{"formula": "hexagonal CdSe", "case": "point defect Ru_Cd", "xc": "G0W0@r²SCAN + r²SCAN+rVV10 relaxation energies", "remark": "spin-orbit coupling matters here, and is left out; less sure for a partly filled d or f shell; not converged with the cell's size; not checked against measurements", "transition level above valence band (+2/+1) [eV]": 0.73}